Calculated properties

rev-vdW-DF2 gives solid B3S3Br3 (SMILES BrB1SB(Br)SB(Br)S1) (molecular crystal, space group P21/c, 4 formula units per primitive cell) a density of 2.764 g/cm³, a lattice constant along the unique axis of 3.999 Å and a lowest optical phonon wavenumber at Γ of 15 cm-1.
rev-vdW-DF2 predicts that Si2H6 on Mo3Si(110) with Si termination and an O precoverage of 17.0 per nm² (1.35 nm² cell) (remark: the surface itself rearranges; the layer rearranges into a lower form than its reference; it may split as it lands; the layer has a lower arrangement that the search missed; the search may have missed a lower arrangement of the layer; may include a further rebuilding of the surface) has a shortest bond from adsorbate H to surface Si of 1.70 Å, a longest Si-H bond length within the adsorbate of 1.58 Å and a Si-Si bond length within the adsorbate of 2.35 Å.
r²SCAN predicts that an In atom (with a share of the trapped electrons; neighbours O at 2.04, 2.08, 2.18 and 2.24 Å; H at 2.27 Å; nearest metal In at 2.97 Å; 2.27 Å from the defect) at an O vacancy holding one H (charge -1; as H on metal; the missing O was bonded to 1 In, 2 Ga and 1 Zn; nearest metals Ga at 1.8 Å, Ga at 2.2 Å, In at 2.5 Å, Ga at 3.0 Å and Zn at 3.2 Å) in amorphous In-Ga-Zn-O (In:Ga:Zn = 3:2:1) (remark: such values missed their lab check, which had only other elements; a learned potential made the glass; it may ionize in a larger cell; metals trap two of the electrons, and in HSE06 such forms are almost never as stable as charge +1; includes a lasting rearrangement of the glass; the sign means little, as η is near 1) has a quadrupole coupling C_Q of ¹¹⁵In of -337 MHz and a field-gradient asymmetry η of 0.86.
r2SCAN+rVV10//rev-vdW-DF2 predicts that the reaction SiH3CH3* → SiH2CH3* + H* on Si-terminated MnP-type RhSi(011) (axes b < a < c) precovered with 4.4 CH2CHCH2 per nm² (1.58 nm² cell) (remark: the same calculation in rev-vdW-DF2 missed its lab check on clean surfaces' barriers; the barrier may be too high, as the path starts above the reactants' lowest state; the saddle is mainly another motion than the bond's breaking; it binds differently on the clean surface) has an energy of the transition state less that on the clean surface, both relative to the gas of 0.81 eV.
rev-vdW-DF2 predicts that CHCH2NH2 adsorbed on the Co/Si termination of CoSi2(110) (remark: this method missed its lab check) has a formation energy (against CH4(g), NH3(g) and H2(g)) of 0.99 eV.
r2SCAN+rVV10 gives NH2 adsorbed on GaN(10-10), with one NH2 on each top Ga and one H on each top N (coverage 1.01 per nm², intact) a net Bader charge on the adsorbate of -0.10 e, a vacuum level shift on adsorption of -0.15 eV and a magnitude of the adsorbate's Hirshfeld spin moment of 0.84 μB.
a mean-field microkinetic model on RPBE//rev-vdW-DF2 (worse than guessing on published processes) gives thermal ALD of Ni2Al3 on Al-terminated Ni2Al3(10-11) using Ni(CH2CHCH2)Cp, AlCl3 and H2 dosed in that order (doses: 10 Pa for 2 s then 100 Pa for 10 s then 100 Pa for 10 s, with 5 s purges) (remark: this model missed its lab check; growth from the precursor alone may be false; the model has no sink for the precursor's carbon, so any that stays limits growth; no growth of Ni2Al3; that may be false, as this functional puts deposition too far uphill) a net Al growth per cycle (100 °C) of 0.00 atoms/nm², a net Ni growth per cycle (100 °C) of 0.00 atoms/nm², a net Al growth per cycle (200 °C) of -0.0073 atoms/nm² and a net Ni growth per cycle (200 °C) of 0.00 atoms/nm².
r2SCAN+rVV10 predicts that a surface Ti atom (bonded to 5 O, and to Cl of the adsorbate; 0.7 Å below the adsorbate-free surface's top heavy atom) beside reacted SiH2Cl2 (split into ClH2Si (on O and Ti) and Cl (on Ti)) on bare anatase TiO2(101) (coverage 0.86 per nm²) (remark: other products may be lower) has a shortest bond length Ti-O of 1.90 Å, a longest bond length Ti-O of 2.11 Å and a bond length Ti-Cl (to the adsorbate) of 2.32 Å.
r²SCAN gives an In atom (bonded to 5 O; 2.80 Å from the defect) at interstitial H (charge -1; as a hydroxyl; nearest metals In at 2.6 Å, In at 2.8 Å, In at 2.8 Å, In at 2.8 Å and In at 2.8 Å) in amorphous indium-zinc oxide (5:1 In:Zn) (remark: not checked against measurements; a learned potential made the glass; it may ionize in a larger cell; metals trap two of the electrons, and in HSE06 such forms are almost never as stable as charge +1; includes a lasting rearrangement of the glass; without the cell's charged background, about 0.2 eV higher per unit of positive charge; with the core hole its sign may differ) an initial-state In 1s binding-energy shift (relative to its element's mean in the defect-free film) of -0.04 eV and an initial-state In 1s binding-energy shift (relative to the same atom without the defect) of 0.08 eV.
r²SCAN gives As on O's site in monoclinic ZrO2 (space group P21/c) (on the O site with 4 Zr neighbours at a mean 2.21 Å, net spin 0 μB at charge +3 and 1 μB at charge +2, in a metastable form at charge +2) (remark: it has rearranged away from the named sites; one charge is never the lowest (negative U); from an extrapolated curve; such values missed their lab check) a relaxation energy (charge +2, from the geometry of charge +3) of 0.63 eV and a Huang Rhys factor (charge +2, from the geometry of charge +3) of 14.
r2SCAN on r2SCAN+rVV10 geometries gives a C atom (in a molecule with no bond to the surface; bonded to 2 H, N and C; one of 3 alike) of intact adsorbed NEt3 on bare (111)-oriented copper surface (coverage 1.14 per nm²) a Bader charge of C (ground state) of 0.38 e.
r²SCAN predicts that an O atom (of a hydroxyl; neighbours Ga at 1.89 Å (which has 5 O), Ga at 1.89 Å (4 O); H at 1.001 Å; 1.0 Å from the defect) at interstitial H (charge -1; as a hydroxyl; nearest metals Ga at 2.4 Å, Ga at 2.5 Å, Ga at 2.5 Å, Ga at 2.6 Å and Zn at 2.6 Å) in amorphous gallium-zinc oxide (5:1 Ga:Zn) (remark: such values missed their lab check; a learned potential made the glass; metals trap two of the electrons; includes a lasting rearrangement of the glass) has a quadrupole coupling C_Q of ¹⁷O of 7.08 MHz and a field-gradient asymmetry η of 0.26.
r2SCAN ΔSCF gives a Zn atom (neighbours O at 2.00, 2.04 and 2.10 Å; H at 1.64 Å; nearest metal Zn at 2.62 Å; 1.64 Å from the defect) at interstitial H (charge -1; as H on metal; nearest metals Zn at 1.6 Å, Zn at 1.7 Å, Zn at 2.9 Å, Zn at 3.1 Å and Zn at 3.2 Å) in amorphous In-Ga-Zn-O (In:Ga:Zn = 1:3:6) (remark: not checked against measurements; a learned potential made the glass; usually not the lowest form at this charge; includes a lasting rearrangement of the glass; without the cell's charged background, about 0.2 eV higher per unit of positive charge) a core-level Zn 2p binding-energy shift (relative to its element's mean in the defect-free film) of 0.74 eV.
G0W0@ωB97X-D3(BJ)//ωB97X-D3(BJ) predicts that gaseous Nb(OMe)2 (name: dimethoxoniobium) (remark: not checked against measurements) has a binding energy of occupied level 7 (counted from the highest, with levels of like energy grouped) of 16.2 eV, a binding energy of occupied level 8 (counted from the highest, with levels of like energy grouped) of 21.7 eV, a binding energy of occupied level 9 (counted from the highest, with levels of like energy grouped) of 22.2 eV, a binding energy of occupied level 10 (counted from the highest, with levels of like energy grouped) of 29.7 eV, a binding energy of occupied level 11 (counted from the highest, with levels of like energy grouped) of 30.4 eV and a binding energy of occupied level 12 (counted from the highest, with levels of like energy grouped) of 38.4 eV.
harmonic transition-state theory on RPBE//rev-vdW-DF2 predicts that the reaction CHCHCCHO* → CHCHCCO* + H* on Ir(100) has a log10 of the forward rate constant in s⁻¹ (200 °C) of 10.8, a log10 of the forward rate constant in s⁻¹ (300 °C) of 11.5, a log10 of the forward rate constant in s⁻¹ (400 °C) of 11.9 and a log10 of the backward rate constant in s⁻¹ (300 °C, per site at unit coverages) of 8.0.
r²SCAN gives an In atom (neighbours O at 2.09, 2.11, 2.25 and 2.35 Å; H at 1.73 Å; nearest metal In at 3.15 Å; 1.73 Å from the defect) at an O vacancy with one H 2.5 Å away (charge -1; as H on metal; the missing O was bonded to 3 In; the metals nearest to the vacant site are In at 1.6 Å, In at 1.9 Å, In at 2.2 Å, Ga at 3.2 Å and In at 3.5 Å) in amorphous indium-gallium oxide (1:1 In:Ga) (remark: such values missed their lab check, which had only other elements; a learned potential made the glass; metals trap two of the electrons, and in HSE06 such forms are almost never as stable as charge +1) a quadrupole coupling C_Q of ¹¹⁵In of -442 MHz and a field-gradient asymmetry η of 0.60.
r2SCAN+rVV10 with HSE06 band edges predicts that a substitutional Au impurity at the Bi site in rhombohedral Bi2Se3 (space group R-3m) (remark: a charge may not be stable; this method missed its lab check) has a highest stable charge of 2 e.
r2SCAN-D4/SMD//B3LYP-D4 gives the aqueous reaction S(O)2(OH)(OOH) + H16Si10 (SMILES [SiH2]1[SiH]2[SiH2][SiH]3[SiH2][SiH]1[SiH2][SiH]([SiH2]2)[SiH2]3) → H16OSi10 (SMILES O1[SiH2][SiH]2[SiH2][SiH]3[SiH2][SiH]1[SiH2][SiH]([SiH2]2)[SiH2]3) + H2SO4 (undissociated molecules at 1 mol/L in pure water, no explicit solvent) (remark: checked against only a few measurements) a Gibbs energy of reaction at 25 °C of -467.6 kJ/mol.
harmonic transition-state theory on RPBE//rev-vdW-DF2 predicts that the reaction Al(Me-amd)(CH3)* → Al(Me-amd)* + CH3* on Al/Cu-terminated θ-CuAl2(101) (Me-amd: N,N'-dimethylacetamidinate) has a log10 of the forward rate constant in s⁻¹ (200 °C) of 9.3, a log10 of the forward rate constant in s⁻¹ (300 °C) of 10.0, a log10 of the forward rate constant in s⁻¹ (400 °C) of 10.5 and a log10 of the backward rate constant in s⁻¹ (300 °C, per site at unit coverages) of 11.9.
HSE06 ΔSCF on r2SCAN+rVV10 geometries gives a C atom (bonded to 3 H and N; one of 2 alike) of intact adsorbed AlH3(NEtMe2) on hydroxylated α-Al2O3(0001) surface with 15.3 bridging OH groups per nm² (coverage 0.73 per nm²) (remark: its lab check passed, but had no case like this) a core-level C 1s binding energy (from the vacuum level of the adsorbate-free surface, calibrated to one measured line) of 290.77 eV.
transition-state theory on rev-vdW-DF2//r2SCAN+rVV10 predicts that the reaction O-H* + O-Ta(NtBu)(NEt2)2* → (O)2Ta(NtBu)(NEt2)* + HNEt2 (later ligand exchange; following O-H* + Ta(NtBu)(NEt2)3 → O-Ta(NtBu)(NEt2)2* + HNEt2; the grafted Ta is bonded to two O of the surface) on amorphous InGaZnO4 surface bearing 6.9 OH groups per nm² (1.16 nm² cell) (remark: r2SCAN+rVV10 missed its lab check on barriers; a higher saddle may lie on the way; a lower path may exist; one patch of a glass that a learned potential made; the products lie above the transition state) has a log10 of the rate constant of crossing the barrier in s⁻¹ (100 °C) of 1.6, a log10 of the rate constant of crossing the barrier in s⁻¹ (200 °C) of 3.8, a log10 of the rate constant of crossing the barrier in s⁻¹ (300 °C) of 5.3 and a log10 of the rate constant of crossing the barrier in s⁻¹ (400 °C) of 6.3.
r2SCAN molecular dynamics predicts that the recoil ejection of OH from the surface of amorphous HfO2, OH-terminated at 6.7 per nm² (kick along the outward normal to the group OH as a whole, which has 2 O-Hf bonds to the surface and whose O lies 1.41 Å below the highest atom, 1.19 nm² cell at 0 K, one trajectory after a recoil of 8.147 eV) (remark: a learned potential made the glass) has a kinetic energy of the OH along the normal (at 5.73 fs) of 7.02 eV, a kinetic energy of the OH along the normal (at 12.15 fs) of 5.15 eV, a kinetic energy of the OH along the normal (at 18.32 fs) of 3.91 eV, a kinetic energy of the OH along the normal (at 26.68 fs) of 2.86 eV, a kinetic energy of the OH along the normal (at 37.16 fs) of 2.01 eV and a kinetic energy of the OH along the normal (at 47.66 fs) of 1.67 eV.
PBEsol on HSE06 geometries predicts that a substitutional Re impurity at the Al site in wurtzite AlN (space group P63mc) (charge +2, spin 1, about C3v symmetry, nucleus: N with 4 Al at 1.89 to 1.99 Å, 2.84 Å from the atom with the most spin) has an isotropic ¹⁴N hyperfine coupling a of -0.24 MHz, an axial ¹⁴N hyperfine coupling b (A∥ = a + 2b) of 0.06 MHz, a quadrupole coupling eQVzz/h of ¹⁴N of 0.81 MHz and a net spin on the atom (in its Voronoi cell) of -0.002 electrons.
ωB97M-V/C-PCM//B3LYP-D4 predicts that wet-chemical oxidation of the Si-Si bond in the SiGe model cluster Si(OH)3-Si(GeH3)3 by aqueous peracetic acid (3 further explicit waters, etchant at 1 mol/L, multistep oxidation) (remark: this method missed its lab check) has a Gibbs energy of the reactant complex relative to the separated reactants (25 °C) of 26.7 kJ/mol, a Gibbs energy of the first transition state relative to the separated reactants (Si-O forms and H transfer, 25 °C) of 87.2 kJ/mol, a Gibbs energy of the first intermediate relative to the separated reactants (adduct, 25 °C) of 70.8 kJ/mol, a Gibbs energy of the second intermediate relative to the separated reactants (adduct, 25 °C) of 53.0 kJ/mol, a Gibbs energy of the third transition state relative to the separated reactants (Si-O forms, Si-Si breaks, O-O breaks and H transfer, 25 °C) of 76.7 kJ/mol and a Gibbs energy of the product complex relative to the separated reactants (25 °C) of -497.4 kJ/mol.